First-principles data

crystal, symmetry, functional, remark, result
"trigonal SrSb2O6(11-20) covered by orthorhombic BaI2(001), coincidence cell 4", -, r²SCAN+rVV10 with HSE06 band edges, -, hole barrier from BaI2 into SrSb2O6 2.59 eV; electron barrier from SrSb2O6 into BaI2 1.63 eV
F-43m AgI(110) on P63/mmc InGaO3(10-12), -, r²SCAN+rVV10 with HSE06 band edges, -, hole barrier from AgI into InGaO3 2.70 eV; electron barrier from InGaO3 into AgI 1.68 eV
"rock-salt MgO(100) on a cubic PbS(100) substrate, coincidence cell 2", -, r²SCAN+rVV10, -, W_sep 0.465 J/m^2; d_min (film–substrate) 2.74 Å; interface dipole -0.341 eV
cubic Si(100) covered by cubic KZnF3(100), -, r²SCAN+rVV10 with HSE06 band edges, -, hole barrier from KZnF3 into Si -4.25 eV; electron barrier from Si into KZnF3 1.01 eV
"PbHfxSn1−xO3 (x = 0.5)/BaxPb1−xSnO3 (x = 0.5) heterostructure, pseudomorphic on NdScO3(001)", -, a dielectric-dependent hybrid+SOC, -, hole barrier from PbHf0.5Sn0.5O3 into Ba0.5Pb0.5SnO3 0.531 eV; calculated bandgap of PbHf0.5Sn0.5O3 3.21 eV; calculated bandgap of Ba0.5Pb0.5SnO3 3.14 eV
ScAs on an InAs(001) substrate, -, r²SCAN, -, interface energy per unit area 0.945 J/m^2
"zinc-blende BeTe(110) covered by rhombohedral InSe(0001), coincidence cell 3", -, r²SCAN+rVV10 with HSE06 band edges, -, hole barrier from InSe into BeTe -0.139 eV; electron barrier from BeTe into InSe -1.40 eV
tetragonal AlGaAs2(100) [zincblende (110)] on a cubic GaAs(110) substrate, -, r²SCAN+rVV10, -, W_sep 1.86 J/m^2; d_min (film–substrate) 2.45 Å; interface dipole -0.0560 eV
hexagonal SrAgP(10-10) on a hexagonal MoTe2(0001) substrate, -, r²SCAN+rVV10, -, W_sep 0.422 J/m^2; d_min (film–substrate) 2.86 Å; interface dipole -0.742 eV
YOBr on GeSe, -, r²SCAN+rVV10 with HSE06 band edges, -, electron barrier from GeSe into YOBr 0.991 eV
tetragonal TiAl(001) on a rhombohedral Ni3Se2(10-11) substrate, -, r²SCAN+rVV10, -, W_sep 3.38 J/m^2; d_min (film–substrate) 2.43 Å; contact potential V_c 0.0877 eV
tetragonal TiAl(110) on an orthorhombic InGaN2(100) [wurtzite (11-20)] substrate, -, r²SCAN+rVV10, this method failed a lab check: work of separation, W_sep 3.39 J/m^2
hexagonal Ti2AlC(0001) contact on cubic CdS(111)A, -, r²SCAN+rVV10 with HSE06 band edges, this method failed a lab check: a barrier's change between two metals on one substrate, n-type SBH -0.187 eV; p-type SBH 2.30 eV
rhombohedral TlBiTe2(10-14) on a cubic Ge(100) substrate, -, r²SCAN+rVV10, -, W_sep 0.951 J/m^2; d_min (film–substrate) 2.65 Å; interface dipole 0.0495 eV
zircon-type TbVO4(100) covered by wurtz-stannite AgCd2GaS4(100), -, r²SCAN+rVV10 with HSE06 band edges, 4f levels left out, hole barrier from AgCd2GaS4 into TbVO4 2.23 eV; electron barrier from TbVO4 into AgCd2GaS4 0.000801 eV
YOBr/SnS2 vdW heterojunction, -, r²SCAN+rVV10 with HSE06 band edges, this method failed a lab check: barrier for holes, hole barrier from SnS2 into YOBr 0.646 eV
hexagonal Hf(10-11) contact on double perovskite Ca3WO6(10-1), -, r²SCAN+rVV10 with HSE06 band edges, this method failed a lab check: a barrier's change between two metals on one substrate, n-type SBH 0.162 eV; p-type SBH 4.46 eV
"fcc Co(110) on a cubic Rb2SnCl6(110) substrate, coincidence cell 3", -, r²SCAN+rVV10, this method failed a lab check: work of separation, W_sep 1.23 J/m^2
rhombohedral CsGeI3(11-20) on a cubic CaO(100) substrate, -, r²SCAN+rVV10, -, W_sep 0.173 J/m^2; d_min (film–substrate) 3.20 Å; interface dipole 0.116 eV
tetragonal Nb2LaRb2O7Cl, P4/mmm, PBE0, -, calculated band-gap energy 3.80 eV
"hexagonal Mg(10-10) contact on orthorhombic SrCaSn(101), coincidence cell 2", -, r²SCAN+rVV10 with HSE06 band edges, this method failed a lab check: a barrier's change between two metals on one substrate, n-type SBH 0.0912 eV; p-type SBH 0.528 eV
"fcc Cu(111) contact on orthorhombic Ca2Si(100), coincidence cell 2", -, r²SCAN+rVV10 with HSE06 band edges, this method failed a lab check: a barrier's change between two metals on one substrate, n-type SBH -0.0282 eV; p-type SBH 0.705 eV
NbYO4 on top of 4H-SiC, -, dielectric-dependent PBE0, a learned potential made the glass, calculated band gap of the dielectric 5.46 eV
Fm-3m Ca(111) on R3m InSe(0001), -, r²SCAN+rVV10, this method failed a lab check: work of separation, W_sep 2.03 J/m^2
"cubic BaNbO3(100) on a fcc Cu(100) substrate, coincidence cell 2", -, r²SCAN+rVV10, -, W_sep 1.55 J/m^2; d_min (film–substrate) 2.16 Å; contact potential V_c -2.20 eV
ZrSe2/GeS vdW heterojunction, -, r²SCAN+rVV10 with HSE06 band edges, this method failed a lab check: barrier for holes, hole barrier from GeS into ZrSe2 0.381 eV
hexagonal Mg(10-11) on a monoclinic LuNbO4(110) substrate, -, r²SCAN+rVV10, this method failed a lab check: work of separation, W_sep 0.962 J/m^2
Sb on an In2AsP(001) substrate, -, r²SCAN, -, interface energy per unit area 0.450 J/m^2
"bcc V(110) on a fcc Cu(110) substrate, coincidence cell 3", -, r²SCAN+rVV10, -, W_sep 4.01 J/m^2; d_min (film–substrate) 2.39 Å; contact potential V_c 0.538 eV
P63cm GdInO3(11-20) on F-43m GaAs(110), -, r²SCAN+rVV10, -, W_sep 0.931 J/m^2; d_min (film–substrate) 1.89 Å; interface dipole -0.909 eV
orthorhombic NiGe(101) contact on orthorhombic Ba2ZnBi2(110), -, r²SCAN+rVV10 with HSE06 band edges, this method failed a lab check: a barrier's change between two metals on one substrate, n-type SBH 0.0514 eV; p-type SBH -0.0195 eV
P-6m2 WN(10-10) on P21/c ZrO2(110), -, r²SCAN+rVV10, -, d_min (film–substrate) 1.89 Å; interface dipole 1.85 eV